Simulation summary

Formula  Space group  Method  ΔEf [eV per atom]
monoclinic ordered Mg0.5Zn0.5Se2  P2_1/c, monoclinic  r2SCAN+rVV10  -0.72